crystal, symmetry, case, method, remark, Marcus capture barrier (hole capture at charge -3) [eV]
InGaZnO4, P2/m, "Zn on Ga's site next to a vacancy of Ga, with its cations ordered, net spin 0 μB at charge -2 and 1 μB at charge -3, in a metastable form at charge -2", HISS, "one charge is never the lowest (negative U); may be a broken-symmetry spin state; a lower electronic state was found; the pair isn't bound at some charges; the carrier changes its orbital on the way; such barriers missed their lab check, and real ones can be far lower", 0.11